First-principles data

Calculations on the reaction CoCp(CO)2 → Co(C5H5)(CO)* + CO (CoCp(CO)2 = dicarbonyl(cyclopentadienyl)cobalt) on amorphous HfO₂ with 6.7 OH/nm² (1.19 nm² of surface per supercell) with r²SCAN+rVV10 (remark: one patch of a glass that a learned potential made; other bonds change too; the saddle may be that of another motion) yield a Co–O separation at the saddle point for the bond that forms of 1.96 Å, a Co–C separation at the saddle point for the bond that breaks of 3.14 Å, a lower bound on the imaginary frequency of the transition state of 86 cm⁻¹ and a zero-point energy correction to the transition-state energy relative to the separated reactants of -0.04 eV.